Computed values

the formation of 2 OH* from H2O* and O* on the Hf/N-terminated (100) facet of HfN was studied in RPBE//rev-vdW-DF2, where its activation barrier from the separately adsorbed reactants equals 0.37 eV.